Calculated properties

Crystal; System; Functional; Remark; Maximum possible log10 k∞ at 200 °C, k∞ in s⁻¹; Maximum possible log10 k∞ at 300 °C, k∞ in s⁻¹; Maximum possible log10 k∞ at 400 °C, k∞ in s⁻¹
gas-phase reaction PF5 → PF4 + F; -; a collision-limit estimate on PBE0-D3(BJ); not checked against measurements; -39.2; -29.2; -22.1
the gas-phase reaction Cd(OH)2 → Cd(OH) + OH; -; a collision-limit estimate on PBE0-D3(BJ); not checked against measurements; -18.6; -12.3; -7.9
gas-phase reaction V(iPr)Cl3 → VCl3 + iPr; -; a collision-limit estimate on ωB97M-V//PBE0-D3(BJ); "not checked against measurements; unsure, as CCSD(T) disagrees"; 3.0; 5.8; 7.8
gas-phase reaction MoO2(NEt2)2 → MoO2(NEt2) + NEt2; -; a collision-limit estimate on r2SCAN-D4//PBE0-D3(BJ); not checked against measurements; -14.0; -7.9; -3.6
gas-phase reaction HfF4(NCMe) → HfF4 + MeCN; NCMe: acetonitrile; a collision-limit estimate on ωB97M(2)//PBE0-D3(BJ); not checked against measurements; 8.3; 9.8; 10.9
the gas-phase reaction Li(thd) → Li + thd; thd: 2,2,6,6-tetramethyl-3,5-heptanedionato; a collision-limit estimate on ωB97M-V//PBE0-D3(BJ); not checked against measurements; -36.1; -26.7; -20.0
gas-phase reaction AsH2I → AsH2 + I; -; a collision-limit estimate on ωB97M(2)//PBE0-D3(BJ); not checked against measurements; -6.4; -2.5; 0.2
gas-phase reaction GaH2(nPr) → GaH2 + nPr; -; a collision-limit estimate on CCSD(T)//PBE0-D3(BJ); not checked against measurements; -15.1; -9.2; -5.1
gas-phase reaction TiCl(NH2)3 → Ti(NH2)3 + Cl; -; a collision-limit estimate on PBE0-D3(BJ); not checked against measurements; -30.8; -22.4; -16.5
gas-phase reaction Co(acac)(C4H6) → Co(acac) + butadiene; C4H6: butadiene, acac: acetylacetonato; a collision-limit estimate on CCSD(T)//PBE0-D3(BJ); "not checked against measurements; a ground state's spin is unsure; a large T1 diagnostic; the program warned about an electronic state"; -8.3; -3.5; -0.1
gas-phase reaction TiI4 → TiI3 + I; -; a collision-limit estimate on ωB97M(2)//PBE0-D3(BJ); not checked against measurements; -11.4; -6.3; -2.7
the gas-phase reaction Si(NMe2)3(OAc) → Si(NMe2)3 + OAc; -; a collision-limit estimate on ωB97M-V//PBE0-D3(BJ); not checked against measurements; -38.5; -28.2; -20.9
gas-phase reaction Al(CH2tBu)Cl2 → AlCl2 + CH2tBu; -; a collision-limit estimate on PBE0-D3(BJ); not checked against measurements; -15.7; -9.5; -5.1
gas-phase reaction Ru(CO)5 → Ru(CO)4 + CO; -; a collision-limit estimate on CCSD(T)//PBE0-D3(BJ); not checked against measurements; 4.7; 7.1; 8.8
gas-phase reaction MgCl(OEt) → MgCl + OEt; -; a collision-limit estimate on ωB97M-V//PBE0-D3(BJ); not checked against measurements; -24.8; -17.2; -11.9
gas-phase reaction AlH3(CO) → AlH3 + CO; -; a collision-limit estimate on ωB97M-V//PBE0-D3(BJ); not checked against measurements; 11.8; 12.5; 13.0
gas-phase reaction GaMe2(NEtMe) → GaMe2 + NEtMe; -; a collision-limit estimate on CCSD(T)//PBE0-D3(BJ); not checked against measurements; -18.5; -11.9; -7.2
the gas-phase reaction GeH2I2 → GeH2I + I; -; a collision-limit estimate on CCSD(T)//PBE0-D3(BJ); not checked against measurements; -12.2; -7.1; -3.6
gas-phase reaction Si(OH)4 → Si(OH)3 + OH; -; a collision-limit estimate on CCSD(T)//PBE0-D3(BJ); not checked against measurements; -44.7; -33.6; -25.9
the gas-phase reaction GaH3(NH2Me) → GaH3 + MeNH2; -; a collision-limit estimate on PBE0-D3(BJ); not checked against measurements; 6.2; 8.1; 9.4
the gas-phase reaction NbF5(OH2) → NbF5 + H2O; -; a collision-limit estimate on PBE0-D3(BJ); not checked against measurements; 8.7; 10.0; 10.9
gas-phase reaction [AlH2(OMe)]2 → 2 AlH2(OMe); -; a collision-limit estimate on ωB97M(2)//PBE0-D3(BJ); not checked against measurements; -7.0; -2.3; 0.9
gas-phase reaction AsMe2Ph → AsMe2 + Ph; -; a collision-limit estimate on ωB97M-V//PBE0-D3(BJ); not checked against measurements; -15.3; -9.3; -5.0
gas-phase reaction WOF4 → WF4 + O; -; a collision-limit estimate on CCSD(T)//PBE0-D3(BJ); not checked against measurements; -58.2; -44.9; -35.6